First-principles data

We ran HSE06 on a two-dimensional crystal of brucite-type H2MnO2 (1 layer thick) (remark: not the ground state) and found that its valence band maximum below the vacuum level is 3.35 eV. We ran PBE on the (110) surface plane of SiO2 [I-4] (d_slab = 18.8 Å) and found that its valence band maximum below the vacuum level is 8.11 eV. When SiO2 (amorphous) is measured, the ionisation energy is 9.4 eV. When the (100) surface plane of Cs2S3 [Cmc21] (d_slab = 11.4 Å) is calculated with PBEsol, the valence band maximum below the vacuum level is 4.29 eV. When the (11-20) surface plane of 9R-ZnS [R3m] (d_slab = 3.8 Å) is calculated with LDA, the valence band maximum below the vacuum level is 6.22 eV. Measurements on ZnS (phase not stated) find an ionisation energy of 7.5 eV (photothreshold). When the (010) surface of beta-Ga2Se3 [Cc] (18.0 Å film) is calculated with LDA, the valence band maximum below the vacuum level is 5.56 eV. When a film with its surfaces parallel to the (11-20) planes of InGaN2 (thickness t ≈ 8 Å (ordered-cell indices)) is calculated with PBE, the valence band maximum below the vacuum level is 5.30 eV. When the (10-10) surface plane of Ca2NH [P-3m1] (d_slab = 9.0 Å) is calculated with LDA, the valence band maximum below the vacuum level is 2.75 eV. We ran r2SCAN on the (11-20) surface of SrAgAs [P63/mmc] (4.4 Å film) and found that its valence band maximum below the vacuum level is 3.85 eV. When the (11-20) surface of Sn2GeSi [R3m] (4.3 Å film, hydrogen-capped) is calculated with RPBE, the valence band maximum below the vacuum level is 4.99 eV. When the (001) surface of CsGaS2-mC16 [C2/c] (11.0 Å film) is calculated with PBE, the valence band maximum below the vacuum level is 5.24 eV. When the (10-10) surface plane of 2H delafossite CuGaO2 (d_slab = 12.7 Å) is calculated with B3LYP+D4, the valence band maximum below the vacuum level is 5.85 eV. When the (100) surface of HfO2 [P42/nmc] (5.4 Å film) is calculated with PBEsol, the valence band maximum below the vacuum level is 4.85 eV. We ran PBE on the (010) surface plane of LiPbOI [C2/m] (d_slab = 8.1 Å) and found that its valence band maximum below the vacuum level is 5.36 eV. We ran PBE on the (010) surface plane of CdZnO2 [Cm] (d_slab = 5.1 Å) and found that its valence band maximum below the vacuum level is 5.67 eV. We ran PBE0@PBE on a sheet of Hf3ZrS8 [P-3m1] (1 layer) and found that its valence band maximum below the vacuum level is 7.26 eV. When a sheet of hexagonal GaTe [P63/mmc] (3 layers) is calculated with rSCAN, the valence band maximum below the vacuum level is 5.01 eV. Measurements on GaTe (C2/m) find an ionisation energy of 4.95 eV.